Simulation summary

AlBN₂ (space group P4̄m2) (+2% biaxial strain in the (001) plane, other dimensions held) was studied in rSCAN, where its energy relative to the unstrained structure equals 11.82 meV atom⁻¹ and its mean biaxial stress (tension positive) equals 11.93 GPa.

Within r2SCAN, Ag₂ZnGeTe₄ (space group I4̄) (+3.6% shear strain between [100] and [001]) is found to have an energy relative to the unstrained structure of 2.875 meV atom⁻¹ and a τ_shear of 0.839 GPa.

Within PBEsol, NaAlSe₂ (space group C2) (+1.2% uniaxial strain along [010]) is found to have an energy relative to the unstrained structure of 0.304 meV atom⁻¹ and a stress along the uniaxial loading direction (positive for tension) of 0.220 GPa.

Within r2SCAN, TlHfS₂Cl (space group P2₁/m) (+3% uniaxial strain along [010]) is found to have an energy relative to the unstrained structure of 6.059 meV atom⁻¹ and a stress along the uniaxial loading direction (positive for tension) of 2.395 GPa.